DFT results

HSE gives TiSi3O8 (Pmm2) a theoretical band gap of 3.49 eV. GGA-PBEsol predicts that NbMoN2 (P-3m1) (+3% shear strain between [1-100] and [0001]) has a theoretical band gap of 0.00 eV. LDA gives Sb₂GaAlN₄ (P3m1) a theoretical band gap of 0.00 eV. PBE+D3 predicts that La (Im3̄m) has a theoretical band gap of 0.00 eV. Experimentally, it has a band gap of 0 eV (γ, metallic, no gap). GGA-PBE gives L10 NiPt (P4/mmm) (spins alternating (100) planes) a theoretical band gap of 0.00 eV. Experiment gives Pt0.5Ni0.5 (alloy, disordered fcc, Fm-3m) a band gap of 0 eV (a metal, no gap). HSE06@PBE predicts that KMgAs (P4/nmm) (+3% biaxial strain parallel to (100)) has a theoretical band gap of 1.47 eV. LDA gives AuSbAsBr (P3m1) (at 2 gigapascals) a theoretical band gap of 0.00 eV. HSEsol gives tetragonal perovskite BaTiO₃ a theoretical band gap of 3.25 eV. In the lab, it shows a band gap of 3.3 eV (n-type). GGA-PBE gives Gd2Co7-type La₂Ni₇ (-1% biaxial strain parallel to (0001)) a theoretical band gap of 0.00 eV. HSE predicts that HfTiS₄ (P3̄m1) has a theoretical band gap of 1.08 eV. HSE06@PBE predicts that MgCdZn₂O₄ (Amm2) (-2.4% biaxial strain parallel to (001)) has a theoretical band gap of 2.22 eV. rev-vdW-DF2 gives WPt₃Te₈ (Imm2) a theoretical band gap of 0.00 eV. GGA-PBEsol predicts that GeSi3C4 (P3m1) (-1% biaxial strain in the (0001) plane) has a theoretical band gap of 1.82 eV. HSE predicts that LiSe₂NbO₇ (Cmcm) has a theoretical band gap of 3.53 eV. LDA gives perovskite CdVO3 (Pnma) a theoretical band gap of 0.00 eV. GW (G₀W₀@PBE) predicts that Hg₃S₂Te (C2) (+1.2% biaxial strain parallel to (100)) has a theoretical band gap of 1.19 eV.